Computed values

Q: What does r2SCAN+rVV10 give for Bi2FeHo6 (space group P-62m, hexagonal)?
A: The average Bader charge of Ho is 1.06 e, the average Bader charge of Fe is -2.55 e and the average Bader charge of Bi is -1.91 e.

Q: What does r2SCAN+rVV10 give for TlNa2Br5 (space group Cmcm, orthorhombic)?
A: The average Bader charge of Na is 0.88 e, the average Bader charge of Tl is 1.15 e and the average Bader charge of Br is -0.58 e.

Q: What does r²SCAN give for Bi2Ti3Hf2 (space group C2/m, monoclinic)?
A: The average Bader charge of Hf is 0.44 e, the average Bader charge of Ti is 0.69 e and the average Bader charge of Bi is -1.47 e.

Task: estimate the r²SCAN result for GaCu2SbS4 (space group Pmn21, orthorhombic).
Answer: average Bader charge of Cu 0.55 e, average Bader charge of Ga 1.28 e, average Bader charge of Sb 1.18 e and average Bader charge of S -0.89 e

Task: estimate the r2SCAN+rVV10 result for C12H10Br6CuN2O2 (space group P21/c, monoclinic).
Answer: average Bader charge of N -1.16 e, average Bader charge of H 0.30 e, average Bader charge of Cu 1.11 e, average Bader charge of C 0.10 e, average Bader charge of O -1.23 e and average Bader charge of Br -0.09 e

Task: estimate the r2SCAN+rVV10 result for C5H5NICl (pyridine iodine monochloride) (space group P-1, triclinic).
Answer: average Bader charge of C 0.24 e, average Bader charge of H 0.22 e, average Bader charge of N -1.37 e, average Bader charge of I -0.70 e and average Bader charge of Cl -0.18 e

Q: What does r2SCAN+rVV10 give for 1T-palladium diselenide?
A: The average Bader charge of Pd is 0.27 e and the average Bader charge of Se is -0.14 e.

Q: What does r²SCAN give for SnAu2Ca8 (space group C2/m, monoclinic)?
A: The average Bader charge of Ca is 1.19 e, the average Bader charge of Au is -3.32 e and the average Bader charge of Sn is -2.85 e.

Task: estimate the r2SCAN+U+rVV10 result for C4H6CoO6 (space group P21/c).
Answer: average Bader charge of Co 1.47 e, average Bader charge of H 0.28 e, average Bader charge of C 1.08 e and average Bader charge of O -1.25 e

Task: estimate the r²SCAN result for Mn2Np (space group Fd-3m, cubic).
Answer: average Bader charge of Np 0.50 e and average Bader charge of Mn -0.25 e

Task: estimate the r²SCAN result for Eu5SiO4Cl6 (space group C2/c, monoclinic).
Answer: average Bader charge of Eu 1.60 e, average Bader charge of Si 3.29 e, average Bader charge of O -1.60 e and average Bader charge of Cl -0.82 e

Q: What does r²SCAN give for Zn2PdSc8 (space group C2/m, monoclinic)?
A: The average Bader charge of Sc is 1.13 e, the average Bader charge of Pd is -3.44 e and the average Bader charge of Zn is -2.79 e.

Q: What does r²SCAN give for ZnFe4V3 (space group R-3m, rhombohedral)?
A: The average Bader charge of V is 0.83 e, the average Bader charge of Fe is -0.56 e and the average Bader charge of Zn is -0.24 e.

Task: estimate the r²SCAN result for SnIr5Mn2B2 (space group P4/mbm, tetragonal).
Answer: average Bader charge of Mn 1.08 e, average Bader charge of Ir -0.69 e, average Bader charge of Sn 0.90 e and average Bader charge of B 0.20 e

Q: What does r²SCAN give for Y8Ni2S (space group C2/m)?
A: The average Bader charge of Y is 0.86 e, the average Bader charge of Ni is -2.57 e and the average Bader charge of S is -1.77 e.

Q: What does r²SCAN give for TaO3H (space group P1, triclinic)?
A: The average Bader charge of Ta is 3.07 e, the average Bader charge of O is -1.23 e and the average Bader charge of H is 0.63 e.

Task: estimate the r²SCAN result for AlNi2Ba (space group Pmmn, orthorhombic).
Answer: average Bader charge of Ba 1.15 e, average Bader charge of Ni -1.26 e and average Bader charge of Al 1.37 e

Task: estimate the r²SCAN result for AuSbF6 (space group P-1).
Answer: average Bader charge of Au 0.75 e, average Bader charge of Sb 3.39 e and average Bader charge of F -0.69 e

Q: What does r²SCAN give for zavaritskite (BiOF) (space group P4/nmm)?
A: The average Bader charge of Bi is 2.09 e, the average Bader charge of O is -1.27 e and the average Bader charge of F is -0.81 e.

Q: What does r²SCAN give for PtPdCa4 (space group C2/c, monoclinic)?
A: The average Bader charge of Ca is 1.22 e, the average Bader charge of Pd is -2.05 e and the average Bader charge of Pt is -2.83 e.

Task: estimate the r2SCAN+rVV10 result for Bi6Au5 (space group C2/m, monoclinic).
Answer: average Bader charge of Au -0.56 e and average Bader charge of Bi 0.46 e

Q: What does r²SCAN give for Si2(CN2)N2 (space group Aea2)?
A: The average Bader charge of Si is 3.24 e, the average Bader charge of C is 2.01 e and the average Bader charge of N is -2.12 e.

Task: estimate the r²SCAN result for Pt12NbSc3 (space group P4/mmm, tetragonal).
Answer: average Bader charge of Sc 1.72 e, average Bader charge of Nb 1.75 e and average Bader charge of Pt -0.58 e

Q: What does r²SCAN give for Zn2PtBaGe (space group I4mm, tetragonal)?
A: The average Bader charge of Ba is 1.29 e, the average Bader charge of Pt is -1.19 e, the average Bader charge of Zn is 0.24 e and the average Bader charge of Ge is -0.59 e.

Q: What does r²SCAN give for LaAl2 (lanthanum dialuminide) (space group P6/mmm, hexagonal)?
A: The average Bader charge of La is 1.39 e and the average Bader charge of Al is -0.70 e.

Q: What does r2SCAN+rVV10 give for Ba2PtAu3Sb4 (space group P-4m2)?
A: The average Bader charge of Ba is 1.33 e, the average Bader charge of Pt is -0.90 e, the average Bader charge of Au is -0.77 e and the average Bader charge of Sb is 0.14 e.

Q: What does r²SCAN give for GaAgCa2F8 (space group Cmmm, orthorhombic)?
A: The average Bader charge of Ag is 0.77 e, the average Bader charge of Ca is 1.70 e, the average Bader charge of Ga is 2.21 e and the average Bader charge of F is -0.80 e.

Task: estimate the r²SCAN result for Ir12Ru3Cr (space group P4/mmm, tetragonal).
Answer: average Bader charge of Cr 1.14 e, average Bader charge of Ru 0.37 e and average Bader charge of Ir -0.19 e

Q: What does r2SCAN+rVV10 give for C5H10CuO6 (space group P21, monoclinic)?
A: The average Bader charge of Cu is 1.27 e, the average Bader charge of H is 0.27 e, the average Bader charge of C is 0.68 e and the average Bader charge of O is -1.22 e.

Q: What does r2SCAN+rVV10 give for Ba6NSe2I3 (space group C2/m, monoclinic)?
A: The average Bader charge of Ba is 1.27 e, the average Bader charge of N is -1.93 e, the average Bader charge of Se is -1.52 e and the average Bader charge of I is -0.87 e.

Q: What does r2SCAN+rVV10 give for Ba6As2IBr3 (space group C2/m, monoclinic)?
A: The average Bader charge of Ba is 1.27 e, the average Bader charge of As is -1.94 e, the average Bader charge of I is -0.96 e and the average Bader charge of Br is -0.93 e.

Task: estimate the r²SCAN result for FeNi3Se4 (space group P-43m, cubic).
Answer: average Bader charge of Ni 0.40 e, average Bader charge of Fe 0.76 e and average Bader charge of Se -0.49 e